DFT results

compound & system & method & remark & result \\
\hline
a 5-atom Ni cluster on bare TaC(100) & lowest flat-lying form & r2SCAN+rVV10 & - & shortest Ni-Ni distance within the cluster 2.44 Å; shortest distance to a surface C atom 1.80 Å; net Bader charge on the cluster -0.52 e; net Hirshfeld spin moment on the cluster 0.0 μB; adhesion energy against the free cluster frozen in this shape (positive if bound) 12.90 eV \\
Ni_3 on TiN(111):F, with F in all sites of the next N layer & most stable structure that is 3D or stands on the surface & r2SCAN+rVV10 & an idealized termination & shortest Ni-Ni distance within the cluster 2.19 Å; shortest distance to a surface F atom 2.00 Å; net Bader charge on the cluster 0.58 e; net Hirshfeld spin moment on the cluster 2.7 μB; adhesion energy against the free cluster frozen in this shape (positive if bound) 1.17 eV \\
Ni_4/SiO$_2$(101) (α-cristobalite, 2.4 OSiMe3 nm⁻², 2.4 OH nm⁻²) & most stable structure that is 3D or stands on the surface & r2SCAN+rVV10 & may include a change of the surface itself; an atom lies within the surface & shortest Ni-Ni distance within the cluster 2.24 Å; shortest distance to a surface H atom 1.81 Å; net Bader charge on the cluster 0.19 e; net Hirshfeld spin moment on the cluster 3.8 μB; adhesion energy against the free cluster frozen in this shape (positive if bound) 2.64 eV \\
Ni_4 on clean TiC(100) & lowest-energy 2D structure, lying flat & r2SCAN+rVV10 & - & shortest Ni-Ni distance within the cluster 2.31 Å; shortest distance to a surface C atom 1.83 Å; net Bader charge on the cluster 0.10 e; net Hirshfeld spin moment on the cluster 2.8 μB; adhesion energy against the free cluster frozen in this shape (positive if bound) 8.79 eV \\